DFT results

At the ωB97M-V//ωB97X-D3(BJ) level, gaseous NEtMe2 (name: ethyldimethylamine) shows a N 2p character of the orbital vacated on vertical ionization of 67 %, a H 1s character of the orbital vacated on vertical ionization of 23 %, a C 2p character of the orbital vacated on vertical ionization of 5 %, a N 2s character of the orbital vacated on vertical ionization of 4 % and a hole-orbital RMS radius (vertical ionisation) of 1.5 Å. At the ωB97M-V//ωB97X-D3(BJ) level, gaseous hmds (name: bis(trimethylsilyl)aminyl radical) shows a N 2p character of the orbital vacated on vertical ionization of 69 %, a C 2p character of the orbital vacated on vertical ionization of 21 % and a hole-orbital RMS radius (vertical ionisation) of 1.8 Å. At the ωB97M-V//ωB97X-D3(BJ) level, gaseous Mg(NHMe)2 (name: bis(methylamido)magnesium) shows a N 2p character of the orbital vacated on vertical ionization of 85 %, a H 1s character of the orbital vacated on vertical ionization of 11 % and a hole-orbital RMS radius (vertical ionisation) of 1.3 Å. At the ωB97M-V//ωB97X-D3(BJ) level, gaseous Si(NMe2)4 (name: tetrakis(dimethylamino)silane) shows a N 2p character of the orbital vacated on vertical ionization of 77 %, a H 1s character of the orbital vacated on vertical ionization of 18 % and a hole-orbital RMS radius (vertical ionisation) of 2.4 Å. At the ωB97M-V//ωB97X-D3(BJ) level, gaseous GeCl3(dmp) (name: trichloro(3-dimethylaminopropyl)germane) shows a N 2p character of the orbital vacated on vertical ionization of 63 %, a H 1s character of the orbital vacated on vertical ionization of 19 %, a C 2p character of the orbital vacated on vertical ionization of 8 %, a N 2s character of the orbital vacated on vertical ionization of 4 %, a Cl 3p character of the orbital vacated on vertical ionization of 4 % and a hole-orbital RMS radius (vertical ionisation) of 1.7 Å. At the ωB97M-V//ωB97X-D3(BJ) level, gaseous HfCp(NH2)3 (name: triamido(cyclopentadienyl)hafnium) shows a N 2p character of the orbital vacated on vertical ionization of 67 %, a C 2p character of the orbital vacated on vertical ionization of 24 %, a Hf 5d character of the orbital vacated on vertical ionization of 7 % and a hole-orbital RMS radius (vertical ionisation) of 2.2 Å. According to ωB97M-V//ωB97X-D3(BJ), gaseous SiF3(NMe2) (name: (dimethylamino)trifluorosilane) has a N 2p character of the orbital vacated on vertical ionization of 68 %, a H 1s character of the orbital vacated on vertical ionization of 18 %, a C 2p character of the orbital vacated on vertical ionization of 5 % and a hole-orbital RMS radius (vertical ionisation) of 1.5 Å. At the ωB97M-V//ωB97X-D3(BJ) level, gaseous InMe2(NH2) (name: amidodimethylindium) shows a N 2p character of the orbital vacated on vertical ionization of 92 %, an In 5p character of the orbital vacated on vertical ionization of 6 % and a hole-orbital RMS radius (vertical ionisation) of 1.2 Å. According to ωB97M-V//ωB97X-D3(BJ), gaseous MgF(NH2) (name: amidofluoromagnesium) has a N 2p character of the orbital vacated on vertical ionization of 98 % and a hole-orbital RMS radius (vertical ionisation) of 1.1 Å. At the ωB97M-V//ωB97X-D3(BJ) level, gaseous InCl2(NEt2) (name: dichloro(diethylamido)indium) shows a N 2p character of the orbital vacated on vertical ionization of 71 %, a H 1s character of the orbital vacated on vertical ionization of 12 %, a C 2p character of the orbital vacated on vertical ionization of 7 %, an In 5p character of the orbital vacated on vertical ionization of 4 % and a hole-orbital RMS radius (vertical ionisation) of 1.6 Å. According to ωB97M-V//ωB97X-D3(BJ), gaseous Hf(NH2)(NMe2)3 (name: amidotris(dimethylamido)hafnium) has a N 2p character of the orbital vacated on vertical ionization of 72 %, a H 1s character of the orbital vacated on vertical ionization of 17 %, a Hf 5d character of the orbital vacated on vertical ionization of 6 % and a hole-orbital RMS radius (vertical ionisation) of 1.7 Å. At the ωB97M-V//ωB97X-D3(BJ) level, gaseous AsCl2(NHMe) (name: dichloro(methylamino)arsine) shows a N 2p character of the orbital vacated on vertical ionization of 70 %, a Cl 3p character of the orbital vacated on vertical ionization of 12 %, a H 1s character of the orbital vacated on vertical ionization of 9 % and a hole-orbital RMS radius (vertical ionisation) of 1.6 Å. At the ωB97M-V//ωB97X-D3(BJ) level, gaseous MgCl(NHMe) (name: chloro(methylamido)magnesium) shows a N 2p character of the orbital vacated on vertical ionization of 85 %, a H 1s character of the orbital vacated on vertical ionization of 10 % and a hole-orbital RMS radius (vertical ionisation) of 1.4 Å. According to ωB97M-V//ωB97X-D3(BJ), gaseous IrF3(NH2) (name: amidotrifluoroiridium) (remark: spin-contaminated) has a N 2p character of the orbital vacated on vertical ionization of 81 %, an Ir 5d character of the orbital vacated on vertical ionization of 16 % and a hole-orbital RMS radius (vertical ionisation) of 1.3 Å. At the ωB97M-V//ωB97X-D3(BJ) level, gaseous MoF5(NH2) (name: amidopentafluoromolybdenum) shows a N 2p character of the orbital vacated on vertical ionization of 71 %, a F 2p character of the orbital vacated on vertical ionization of 16 %, a Mo 4d character of the orbital vacated on vertical ionization of 12 % and a hole-orbital RMS radius (vertical ionisation) of 1.4 Å. At the ωB97M-V//ωB97X-D3(BJ) level, gaseous As(NMe2)3 (name: tris(dimethylamino)arsine) shows a N 2p character of the orbital vacated on vertical ionization of 78 %, a H 1s character of the orbital vacated on vertical ionization of 18 % and a hole-orbital RMS radius (vertical ionisation) of 2.2 Å. At the ωB97M-V//ωB97X-D3(BJ) level, gaseous WF6(NMe3) (name: hexafluoro(trimethylamine)tungsten) shows a N 2p character of the orbital vacated on vertical ionization of 51 %, a H 1s character of the orbital vacated on vertical ionization of 18 %, a F 2p character of the orbital vacated on vertical ionization of 10 %, a C 2p character of the orbital vacated on vertical ionization of 10 %, a W 5d character of the orbital vacated on vertical ionization of 6 % and a hole-orbital RMS radius (vertical ionisation) of 1.8 Å. At the ωB97M-V//ωB97X-D3(BJ) level, gaseous YBr2(NH2) (name: amidodibromoyttrium) shows a N 2p character of the orbital vacated on vertical ionization of 88 %, an Y 4d character of the orbital vacated on vertical ionization of 9 % and a hole-orbital RMS radius (vertical ionisation) of 1.2 Å. At the ωB97M-V//ωB97X-D3(BJ) level, gaseous InH2(NHMe) (name: dihydrido(methylamido)indium) shows a N 2p character of the orbital vacated on vertical ionization of 79 %, a H 1s character of the orbital vacated on vertical ionization of 10 %, an In 5p character of the orbital vacated on vertical ionization of 7 % and a hole-orbital RMS radius (vertical ionisation) of 1.4 Å. At the ωB97M-V//ωB97X-D3(BJ) level, gaseous ZrCl2(NH2)2 (name: diamidodichlorozirconium) shows a N 2p character of the orbital vacated on vertical ionization of 80 %, a Cl 3p character of the orbital vacated on vertical ionization of 13 %, a Zr 4d character of the orbital vacated on vertical ionization of 7 % and a hole-orbital RMS radius (vertical ionisation) of 1.6 Å. According to ωB97M-V//ωB97X-D3(BJ), gaseous SnCl3(NHMe) (name: trichloro(methylamido)tin) has a N 2p character of the orbital vacated on vertical ionization of 76 %, a H 1s character of the orbital vacated on vertical ionization of 10 %, a Cl 3p character of the orbital vacated on vertical ionization of 6 % and a hole-orbital RMS radius (vertical ionisation) of 1.5 Å. At the ωB97M-V//ωB97X-D3(BJ) level, gaseous LaCl2(NCO) (name: dichloro(isocyanato)lanthanum) shows a N 2p character of the orbital vacated on vertical ionization of 55 %, an O 2p character of the orbital vacated on vertical ionization of 33 %, a Cl 3p character of the orbital vacated on vertical ionization of 7 % and a hole-orbital RMS radius (vertical ionisation) of 1.9 Å. At the ωB97M-V//ωB97X-D3(BJ) level, gaseous Rh(Me-amd)(CO)2 (name: dicarbonyl(N,N'-dimethylacetamidinato)rhodium) shows a N 2p character of the orbital vacated on vertical ionization of 70 %, a Rh 4d character of the orbital vacated on vertical ionization of 15 %, a H 1s character of the orbital vacated on vertical ionization of 8 % and a hole-orbital RMS radius (vertical ionisation) of 1.9 Å. According to ωB97M-V//ωB97X-D3(BJ), gaseous MoO2Cl(NEtMe) (name: chloro(ethylmethylamido)dioxomolybdenum) has a N 2p character of the orbital vacated on vertical ionization of 56 %, an O 2p character of the orbital vacated on vertical ionization of 11 %, a H 1s character of the orbital vacated on vertical ionization of 10 %, a C 2p character of the orbital vacated on vertical ionization of 8 %, a Cl 3p character of the orbital vacated on vertical ionization of 6 % and a Mo 4d character of the orbital vacated on vertical ionization of 6 %.